Computed values

Compound, Symmetry, Functional, Remark, Result
CrNi, No. 123, RPA@PBEsol, doubtful: it includes the strain energy of another functional's geometry, heat of formation 0.06 eV/atom
CaGeS₄Zn, No. 82, PET-OMat-S+D3(BJ) (machine-learned potential), without LO-TO splitting, maximum zone-center phonon frequency (no LO-TO splitting) 397 cm-1
P₂Si₂TaTi, No. 99, r2SCAN meta-GGA, -, electronic DOS in a window of about ±0.2 eV centered on the Fermi energy 0.233 states/eV per atom; directionally averaged bare plasma frequency 3.743 eV; ab-plane unscreened plasma frequency 4.350 eV; intraband plasma energy for polarisation parallel to the c axis 2.047 eV; direction-averaged ρλ 21.52 10⁻¹⁶ Ω m²; basal-plane resistivity scaling figure of merit (ρ_0λ) 16.54 10⁻¹⁶ Ω m²
CNZr₂, No. 166, DFT (PBEsol), -, volume per atom 12.3 Å³ per atom
GeO₄Ti, No. 13, TASK, -, calculated minimum direct energy gap 3.535 eV
P₂PtSi, No. 115, DFT (PBEsol), without LO-TO splitting, maximum zone-center phonon frequency (no LO-TO splitting) 507 cm-1
AlN₂Sc, No. 129, SOGGA, -, lowest zone-centre optic mode frequency (negative when imaginary) 181.4 cm-1
Al₃GaN₈Sc₄, No. 160, HSE06 hybrid DFT, -, heat of formation -1.48 eV/atom